Calculated properties

Compound  Symmetry  System  Method  Remark  Defect formation energy [eV]
ilmenite-type zinc metagermanate  -  neutral Zn monovacancy (V_Zn), 40-atom supercell, referenced to the pure elements  MACE-MPA-0 (machine-learned potential)  -  4.50
Ga5As4Sb  Cm  neutral As vacancy (site 2 of 4), 30-atom cell, from the pure elements  PET-OMAD-S (machine-learned potential)  -  2.92
MgZnGe₂O₆  R3  neutral Mg self-interstitial (Mgᵢ), 40-atom supercell, referenced to the pure elements  r²SCAN  doubtful: it includes the strain energy of another functional's geometry  2.20
CaCl2  Fm-3m  neutral Ca vacancy, 24-atom cell, Cl-rich  PBEsol  doubtful  1.92
Li₂TaNbO₆  R3  neutral O monovacancy (V_O) (site 2 of 2), 40-atom supercell, referenced to the pure elements  r²SCAN  -  6.61
hexagonal Ge₂Bi₂Te₅  P3̄m1  neutral Ge self-interstitial (Geᵢ), 36-atom supercell, referenced to the pure elements  rev-vdW-DF2  -  1.80
Ge₃Si₃N₈  P6̄  neutral Si-on-Ge antisite defect (Si_Ge), 28-atom supercell, referenced to the pure elements  LDA  doubtful: it includes the strain energy of another functional's geometry  -2.43
HfO2  P42/nmc  neutral Hf interstitial, 24-atom cell, O-rich  SevenNet-l3i5 (machine-learned potential)  -  16.43